Computed values

## Pt2NiGa in P4/mmm, +4.5% shear strain between [001] and [100]
HSE12s results
calculated band gap E<sub>g</sub>: 0.0 eV

## TaK2RbSe4 in I-42m
AM05 results
cell volume per atom: 38 Å³/atom